Calculated properties

* Nb9FeRu2 in C2/m: GGA-PBEsol volume 16.1 Å³ per atom
* Bi2In2S5O in P1, -2.25% biaxial strain in the (010) plane: r²SCAN+SOC volume 23.1 Å³ per atom
* Zn2Sb2O7 in C2/m: MACE-MPA-0 (machine-learned potential) volume 15.0 Å³ per atom
* CaGaAsO in P63mc: r²SCAN+D3(BJ)-ATM volume 18.6 Å³ per atom
* PdAu4Sn in C2/m, +1.5% biaxial strain in the (010) plane: HSE06 hybrid DFT volume 17.9 Å³ per atom
* dolomite-type BaB2SnO6: PET-OMAD-S (machine-learned potential) volume 12.9 Å³ per atom
* LuAgOS in Cmme: r²SCAN+D3(BJ) volume 16.8 Å³ per atom
* SrPbZnO2ICl in Cm: HISS+SOC volume 23.5 Å³ per atom